At the r2SCAN+rVV10 level, the etch step (*O)2SiF2 + HCOOH(g) → (*O)SiF2(OCHO) + *OH (HCOOH breaking the Si-O back bond) on hydroxylated α-quartz SiO2(0001) with 9.7 geminal silanols per nm² (1.44 nm² cell) (remark: this method missed its lab check on barriers) shows an activation barrier (from the adsorbed state) of 1.80 eV, a transition-state energy (relative to the separated reactants) of 1.02 eV and a reverse barrier of 0.45 eV.
At the RPBE//r2SCAN+rVV10 level, the etch step (*Si)Si(OH)3 → *Si(OH) + Si(OH)2(g) (Si(OH)2 leaving) on H-terminated Si(111) (one H per surface Si atom) (1.15 nm² cell) (remark: r2SCAN+rVV10 missed its lab check on barriers; a lower path may exist; the products lie above the transition state; the saddle covers only part of the step) shows an activation barrier of 1.81 eV and an overall barrier (largest rise from any state to a later one, desorption included) of 1.81 eV.